## Pt3Cd in P4/mmm
SevenNet-l3i5 (machine-learned potential) results
enthalpy of formation: -0.14 eV atom⁻¹

## ordered W0.5Mo0.5Ru in #139
HSE06 results
remark: doubtful: it includes the strain energy of another functional's geometry
enthalpy of formation: 0.09 eV atom⁻¹

## Co2B in I4/mcm
SevenNet-l3i5 (machine-learned potential) results
enthalpy of formation: -0.28 eV atom⁻¹

## BeCd2ZnSe4 in R3m
r²SCAN results
enthalpy of formation: -0.74 eV atom⁻¹

## MgZn2SSe2 in #44
PET-OMat-S+D3(BJ) (machine-learned potential) results
enthalpy of formation: -0.91 eV atom⁻¹

## VCr3 in #71
PBEsol results
enthalpy of formation: -0.07 eV atom⁻¹

## Y2PtTe in R3m
PET-OMat-S (machine-learned potential) results
enthalpy of formation: -1.28 eV atom⁻¹

## CdSc4C2S in #187
HSE06 results
remark: doubtful: it includes the strain energy of another functional's geometry
enthalpy of formation: -1.03 eV atom⁻¹

## ordered Sn0.25Si0.75 in #8
LDA results
enthalpy of formation: 0.10 eV atom⁻¹

## HfMoS2Te2 in #187
LDA results
enthalpy of formation: -0.91 eV atom⁻¹

## SrLaAg2Sn2 in P-3m1
optB86b-vdW results
enthalpy of formation: -0.61 eV atom⁻¹

## TaW3 in #129
SevenNet-0 (machine-learned potential) results
enthalpy of formation: -0.16 eV atom⁻¹